DFT results

* isolated neutral Sr–Mo atom pair, lowest of the calculated electronic states: scalar-relativistic r2SCAN HOMO level at 0.8 Å separation -5.56 eV, HOMO level at 0.9 Å separation -5.79 eV, HOMO level at 1 Å separation -4.85 eV, HOMO level at 1.1 Å separation -5.37 eV, HOMO level at 1.2 Å separation -4.42 eV, HOMO level at 1.3 Å separation -3.92 eV
* isolated neutral P–Mo atom pair, lowest of the calculated electronic states: scalar-relativistic r2SCAN HOMO level at 1.8 Å separation -4.89 eV, HOMO level at 2 Å separation -5.15 eV
* isolated neutral As–Ru atom pair, lowest of the calculated electronic states: scalar-relativistic r2SCAN HOMO level at 1.3 Å separation -3.95 eV, HOMO level at 1.4 Å separation -4.14 eV, HOMO level at 1.5 Å separation -4.10 eV, HOMO level at 1.6 Å separation -3.94 eV, HOMO level at 1.8 Å separation -4.40 eV, HOMO level at 2 Å separation -4.29 eV
* isolated neutral O–Ru atom pair, lowest of the calculated electronic states: scalar-relativistic r2SCAN HOMO level at 1 Å separation -4.11 eV, HOMO level at 1.1 Å separation -4.35 eV, HOMO level at 1.2 Å separation -4.59 eV, HOMO level at 1.3 Å separation -3.97 eV, HOMO level at 1.4 Å separation -4.53 eV, HOMO level at 1.5 Å separation -5.18 eV
* an isolated pair of neutral C and Tl atoms, lowest electronic state found: scalar-relativistic r2SCAN HOMO level at 0.5 Å separation -6.15 eV, HOMO level at 0.6 Å separation -5.31 eV, HOMO level at 0.7 Å separation -5.20 eV, HOMO level at 0.8 Å separation -5.26 eV, HOMO level at 0.9 Å separation -5.35 eV, HOMO level at 1 Å separation -5.46 eV
* isolated neutral Ga–Se atom pair, lowest of the calculated electronic states: scalar-relativistic r2SCAN HOMO level at 0.25 Å separation -1.48 eV, HOMO level at 0.3 Å separation -1.86 eV, HOMO level at 0.35 Å separation -2.69 eV, HOMO level at 0.4 Å separation -4.12 eV, HOMO level at 0.45 Å separation -4.21 eV, HOMO level at 0.5 Å separation -3.10 eV
* an isolated pair of neutral Sc and Tc atoms, lowest electronic state found: scalar-relativistic r2SCAN HOMO level at 0.25 Å separation -5.60 eV, HOMO level at 0.3 Å separation -5.49 eV, HOMO level at 0.35 Å separation -3.98 eV, HOMO level at 0.4 Å separation -5.20 eV, HOMO level at 0.45 Å separation -4.67 eV, HOMO level at 0.5 Å separation -3.62 eV
* isolated neutral Al–W atom pair, lowest of the calculated electronic states: scalar-relativistic r2SCAN HOMO level at 0.6 Å separation -4.04 eV, HOMO level at 0.7 Å separation -3.72 eV, HOMO level at 0.8 Å separation -3.69 eV, HOMO level at 0.9 Å separation -3.87 eV, HOMO level at 1 Å separation -4.18 eV, HOMO level at 1.1 Å separation -4.07 eV
* an isolated pair of neutral Al and Cs atoms, lowest electronic state found: scalar-relativistic r2SCAN HOMO level at 2 Å separation -3.20 eV, HOMO level at 2.2 Å separation -3.04 eV, HOMO level at 2.4 Å separation -2.88 eV, HOMO level at 2.6 Å separation -2.73 eV, HOMO level at 2.8 Å separation -2.60 eV
* isolated neutral Co–Lu atom pair, lowest of the calculated electronic states: scalar-relativistic r2SCAN HOMO level at 0.3 Å separation -5.94 eV, HOMO level at 0.35 Å separation -5.59 eV, HOMO level at 0.4 Å separation -4.92 eV, HOMO level at 0.45 Å separation -5.02 eV, HOMO level at 0.5 Å separation -4.36 eV, HOMO level at 0.6 Å separation -3.62 eV
* isolated neutral V–As atom pair, lowest of the calculated electronic states: scalar-relativistic r2SCAN HOMO level at 2 Å separation -5.00 eV
* an isolated pair of neutral Ti and Y atoms, lowest electronic state found: scalar-relativistic r2SCAN HOMO level at 0.6 Å separation -4.70 eV, HOMO level at 0.7 Å separation -4.28 eV, HOMO level at 0.8 Å separation -5.21 eV, HOMO level at 0.9 Å separation -4.58 eV, HOMO level at 1 Å separation -3.79 eV, HOMO level at 1.1 Å separation -3.46 eV
* an isolated pair of neutral Cu and Mo atoms, lowest electronic state found: scalar-relativistic r2SCAN HOMO level at 1.3 Å separation -3.59 eV, HOMO level at 1.4 Å separation -4.12 eV, HOMO level at 1.5 Å separation -4.10 eV, HOMO level at 1.6 Å separation -4.13 eV, HOMO level at 1.8 Å separation -4.23 eV, HOMO level at 2 Å separation -4.34 eV
* an isolated pair of neutral Hf and Bi atoms, lowest electronic state found: scalar-relativistic r2SCAN HOMO level at 1 Å separation -4.09 eV, HOMO level at 1.1 Å separation -4.94 eV, HOMO level at 1.2 Å separation -5.06 eV, HOMO level at 1.3 Å separation -4.79 eV, HOMO level at 1.4 Å separation -4.12 eV, HOMO level at 1.5 Å separation -4.43 eV
* isolated neutral Sr–Bi atom pair, lowest of the calculated electronic states: scalar-relativistic r2SCAN HOMO level at 2.4 Å separation -3.60 eV, HOMO level at 2.6 Å separation -3.70 eV, HOMO level at 2.8 Å separation -3.48 eV
* isolated neutral P–Xe atom pair, lowest of the calculated electronic states: scalar-relativistic r2SCAN HOMO level at 0.25 Å separation -2.81 eV, HOMO level at 0.3 Å separation -3.41 eV, HOMO level at 0.35 Å separation -2.62 eV, HOMO level at 0.4 Å separation -1.93 eV, HOMO level at 0.45 Å separation -2.14 eV, HOMO level at 0.5 Å separation -3.15 eV